Computed values

RPBE predicts that CaCuAs2 (Pnma) has an E_ads of OH (RPBE) of -0.87 eV, an E_ads of OOH (RPBE) of 2.30 eV and an OH adsorption energy minus OOH adsorption energy using the RPBE functional of -3.174 eV. r2SCAN+rVV10 predicts that Cu1 P3 Si2 (Cc, No. 9) has a formation energy per atom of -0.27 eV/atom.